First-principles data

When PbGe4SSe4 in R3m is calculated with DFT (LDA) (remark: doubtful: the gap is so narrow that the bands may be inverted), the mean electron mass is 0.12 m_e.
When BaSiF6 in Fm-3m is calculated with DFT (LDA), the mean electron mass is 0.61 m_e.